First-principles data

r2SCAN+SOC run on Sc2PTe2, two-dimensional crystal finished: density of states within about 0.4 eV of the Fermi level = 0.455 states/eV per atom
OFR2 run on Fe2Te [P-3m1] finished: net moment = 1.53 μB per atom
r2SCAN-L run on Heusler TiCu2Al finished: density of states within about 0.4 eV of the Fermi level = 0.443 states/eV per atom
DFT-r2SCAN run on MgTiIrPt [I-4m2] finished: lattice constant a = 4.167 Å, lattice constant c = 6.917 Å, density = 12.71 g/cm³, mean distance to the nearest neighbour = 2.707 Å, shortest distance between two atoms = 2.707 Å
DFT-PBEsol run on TiAuAl [F-43m] (remark: doubtful) finished: hole mass (harmonic mean over directions) = 1.839 m_e
DFT-HSE06 run on CaNiO3 (11-20) surface [R-3c], 5.3 Å thick film finished: electron affinity = 5.74 eV
PET-OMat-S (machine-learned potential) run on Ta3AlC2 MAX phase, C-site P (PC), 1 of 16 replaced finished: substitution energy = 2.08 eV
DFT-r2SCAN run on L12 VRh3 (311) surface, 6.8 Å thick film finished: surface energy = 2.82 J/m²
HSE06+D3(BJ) run on IrSnS4 [P2/m], two-dimensional crystal, 2L finished: electron affinity = 5.14 eV
HISS run on Mg2Sc2Pt3 [R-3m] finished: density of states within about 0.2 eV of the Fermi level = 0.469 states/eV per atom
DFT-PBEsol run on RbScHgBr6 [P312] finished: volume = 35.9 Å³ per atom
DFT-PBEsol run on LiTbSe2 (10-10) surface [R-3m], 4.7 Å thick film finished: work function = 4.88 eV
DFT (LDA) run on PtAuB2 [F222] finished: volume = 13.6 Å³ per atom
HSEsol run on La3AgO6 (110) surface [P2/m], 6.4 Å thick film finished: ionization potential = 6.34 eV
DFT-PBEsol run on Co2CuAl2 [R-3m], Co-site Ga (GaCo), 1 of 14 replaced (remark: doubtful) finished: net spin moment of the cell = 9.584 μB
MVS run on MgInGaTe4 [I-4], neutral Ga-on-In antisite (GaIn), periodic cell with 35 atoms finished: calculated widest gap near the Fermi level = 2.367 eV, calculated gap between filled and empty levels = 2.367 eV
DFT-PBEsol run on Ga2AlAs2Sb [Pm], neutral Sb-on-As antisite (SbAs) (site 3 of 4), pure-element reservoirs, 24-atom supercell finished: defect formation energy = 0.50 eV
TASK run on Mg2Ta2Ir3 [R-3m], neutral Ir vacancy defect (VIr) (11-fold site), periodic cell with 28 atoms finished: density of states within about 0.4 eV of the Fermi level = 0.333 states/eV per atom
DFT-PBEsol run on Au3Ag2In [P-6m2], (11-20) surface, 8.9 Å film finished: density of states within about 0.2 eV of the Fermi level = 0.316 states/eV per atom
rVV10 run on NiNb2S4Se2 [C2/m], sheet, 1 layer finished: energy of formation = -0.76 eV per atom
PET-OMat-S (machine-learned potential) run on Pb3SSeTe [P3m1], neutral Te vacancy defect (VTe) (site 2 of 2), pure-element reservoirs, 36-atom supercell finished: defect formation energy = 1.76 eV
optB88-vdW run on WMo3S7Se [Cm], neutral S vacancy (site 6 of 7), 24-atom cell, from the pure elements (remark: doubtful: it includes the strain energy of another functional's geometry) finished: defect formation energy = 3.41 eV
TM run on ZrSnSe4, two-dimensional crystal (remark: doubtful) finished: electron affinity = 4.45 eV
DFT-PBEsol run on strontium pyrotantalate [Cmcm], O-site Br (BrO) (site 4 of 5), 1 of 28 replaced finished: substitution energy = 3.95 eV